Computed values

At the RPBE at r2SCAN's lattice level, a substitutional scandium impurity at the silicon site adjacent to a carbon antisite on the silicon site in 4H-SiC (4H, q = -1, C1 defect symmetry) shows a mean distance from C to 2 C neighbours (for the defect's C, 96-site cell, one k-point) of 1.616 Å.